Boltzmann equation in PET-MAD, on a structure that the potential relaxed and DFT didn't predicts that Sr2ZnAs2 [Ibam] (temperature: 300) has a proportion of lattice thermal conductivity due to interband phonon tunnelling at 300 K (Boltzmann transport, machine-learned interatomic potential) of 10 %, a 4ph share of the total scattering rate of heat-carrying phonons at 300 K (phonon BTE with an ML potential) of 7 % and a cutoff MFP giving half of the total lattice thermal conductivity at 300 K by the BTE with a machine-learned force field of 14.0 nm.
Boltzmann equation in PET-MAD, on a structure that the potential relaxed and DFT didn't gives OsP2 [P21/m] (temperature: 300) a proportion of lattice thermal conductivity due to interband phonon tunnelling at 300 K (Boltzmann transport, machine-learned interatomic potential) of 0.0 %, a 4ph share of the total scattering rate of heat-carrying phonons at 300 K (phonon BTE with an ML potential) of 3 % and a cutoff MFP giving half of the total lattice thermal conductivity at 300 K by the BTE with a machine-learned force field of 192.9 nm.